Simulation summary

Compound & Space group & Theory & Remark & Formation energy per atom [eV/atom] \\
\hline
CGe₂SiSn₄ & Amm2, #38 & PET-MAD-S 1.6 (machine-learned potential) & - & 0.40 \\
SbAsN6 & R3 & BLYP+D3(BJ)+SOC & - & 1.16 \\
CdRu2Al3 & P4/mmm & DFT-HSE06 & - & -0.62 \\
NaAuS2 & C2/m & DFT-r2SCAN & doubtful: it includes the strain energy of another functional's geometry & -0.61 \\
CO₃Sb & R-3m, #166 & r2SCAN+D3(BJ) & - & -1.21 \\
S₂SeY₂ & Immm, #71 & DFT-PBEsol & - & -2.07 \\
Au₂KRbSSe & Amm2, #38 & r2SCAN+SOC & - & -0.85 \\
C₄MoW₃ & Cm, #8 & DFT-PBEsol & - & 0.29 \\
Cu₃Mg₂Sc & P4/mmm, #123 & DFT-HSE06 & - & -0.15 \\
As₃Ca₂Mn₂PRh₂ & C2, #5 & PET-OMat-S (machine-learned potential) & - & -0.72 \\
In₄P₃Sb & Pmm2, #25 & DFT-PBEsol & - & -0.14 \\
Ru₃Sc₂Ta & P4/mmm, #123 & DFT-PBEsol & - & -0.58 \\